Computed values

A substitutional Ge impurity at the C site in Ti3SiC2 in P63/mmc was studied in PBEsol on r2SCAN geometries (remark: not checked against measurements), where its heat of solution of germanium (references: bulk Ge, diamond-phase carbon) equals 3.75 eV.
Within HSE06 on r2SCAN geometries, an interstitial Au in organosilicate glass (SiCOH) with CH2 making up a quarter of the inter-silicon bridges (in the 0 charge state, mean over the most stable site of each cell) (remark: not checked against measurements; the glass is a bond-switching model) is found to have a solution energy relative to a free gold atom of 0.05 eV.
Within DFT (r2SCAN), a substitutional K impurity at the Ta site in TaC in Fm-3m (remark: not checked against measurements) is found to have a defect formation energy of dissolved K, chemical potentials fixed by bulk K and bulk Ta of 6.60 eV.
Ti on Ta's site in Ta4N5 in I4/m was studied in RPBE on r2SCAN geometries (remark: not checked against measurements), where its defect formation energy of dissolved Ti, chemical potentials fixed by bulk Ti and bulk Ta equals -1.32 eV.
Within PBEsol on r2SCAN geometries, a substitutional Ga impurity at the Al site in AuAl2 in Fm-3m (remark: not checked against measurements) is found to have a defect formation energy of dissolved Ga, chemical potentials fixed by bulk Ga and bulk Al of 0.33 eV.
Within HSE06 on r2SCAN geometries, interstitial In in amorphous Y2O3 (charge +2, Fermi level at the gap centre, ⟨lowest-energy site⟩ averaged over the simulation cells) (remark: not checked against measurements; a learned potential made the glass; the glass settled further in some cells) is found to have a solution energy relative to a free indium atom of -1.42 eV.
I trapped at a vacancy of Al in TiAl3 in I4/mmm (lowest-energy Al site, I coordinated by 4 Ti and 8 Al, vacancy formation energy included, I referenced to I2 gas and Al to the pure element) was studied in r2SCAN+rVV10 on rescaled r2SCAN geometries (remark: not checked against measurements), where its heat of solution without zero-point correction equals 1.98 eV and its ZPE-corrected solution energy (ZPE from r2SCAN) equals 2.00 eV.
Within PBEsol on r2SCAN geometries, a substitutional Cr impurity at the Pd site in Pd2Si in P-62m (most favorable crystallographically distinct site, rich conditions limited only by the pure elements or spontaneous vacancies, no other intermetallics or compounds included) (remark: not checked against measurements) is found to have a Cr impurity formation energy in the Pd-rich limit, referenced to bulk Cr of 1.55 eV and a Cr impurity formation energy in the Si-rich limit, referenced to bulk Cr of 0.41 eV.
The F interstitial in Zr in P63/mmc (most favorable position, F 6-fold coordinated by Zr, with respect to F in gaseous F2) was studied in RPBE on rescaled r2SCAN geometries (remark: not checked against measurements), where its heat of solution without zero-point correction equals -3.30 eV and its ZPE-corrected solution energy (ZPE from r2SCAN) equals -3.28 eV.
P trapped at a vacancy of Si in CoSi in P213 (7 Co and 6 Si around the P atom, energy to form the vacancy counted, P2 gas as the P source, removed Si placed in a pure Si reservoir) was studied in DFT (r2SCAN) (remark: not checked against measurements), where its heat of solution without zero-point correction equals -0.44 eV and its E_sol (with ZPE) equals -0.41 eV.
One Ar atom in amorphous MgAl2O4 (at one cell's lowest site, centred 2.61 Å from the nearest atom of the undisturbed glass, closest contact Ar to O 2.78 Å) was studied in r2SCAN+rVV10 (remark: not checked against measurements; a learned potential made the glass), where its E_sol (vs. free gas, < 0 if bound) equals 0.53 eV and its zero-point vibrational energy (ZPVE) correction to the solution energy equals 0.03 eV.
Within RPBE on r2SCAN geometries, a substitutional Mn impurity at the Zr site in ZrB2 in P6/mmm (chemical potentials bounded by the elemental phases or spontaneous vacancy formation, competing compounds not considered) (remark: not checked against measurements; may not be converged with the cell's size) is found to have a Mn impurity formation energy in the Zr-rich limit, referenced to bulk Mn of 3.17 eV and a Mn impurity formation energy in the B-rich limit, referenced to bulk Mn of 0.19 eV.